First-principles data

At the r2SCAN+rVV10 level, tetragonal CuGa2AsTe2 in I-4m2 shows a VBM-referenced center of mass of the occupied As 4s partial DOS of -11.69 eV, an As 4p electron count per atom (filled states) of 3.6, a VBM-referenced center of mass of the occupied As 4p partial DOS of -3.82 eV, a Te 5s electron count per atom (filled states) of 1.7, a VBM-referenced center of mass of the occupied Te 5s partial DOS of -11.92 eV and a Te 5p electron count per atom (filled states) of 4.4. At the r²SCAN level, tetragonal CeHfTi2O8 in I-4 shows a hole effective mass in the ab plane of 2.0 m_0 and a c-axis hole effective mass of 1.7 m_0.